Simulation summary

GGA-PBEsol gives Mn1 Ni1 Pt6 in I4/mmm a volume per atom of 14.1 Å^3/atom. PET-OMat-S (machine-learned potential) predicts that Cd3 Hg2 Mg1 Te6 in C2 has a heat of formation of -0.43 eV/atom. GGA-PBEsol gives ordered Mg$_{0.25}$Cd$_{0.25}$Zn$_{0.5}$O in Pm (+2% isotropic strain within the (010) plane) (remark: doubtful: the k-mesh, or the interpolation on it, may be too coarse) a static relative permittivity of 10.4. WC gives BN in F-43m a direction-averaged hole mass m$_h$ (harmonic mean) of 0.518 m_e.